Simulation summary

elemental silicon-I, Se_Si-Ni_i complex, q = +1, S = 1/2, approximate Cs symmetry; r2SCAN on HSE06 geometries (remark: probably depends on the cell's size); summed spin population Σρ(Ni) 0.07 electrons; summed spin population Σρ(Se) 0.04 electrons; summed spin population Σρ(Si) 0.88 electrons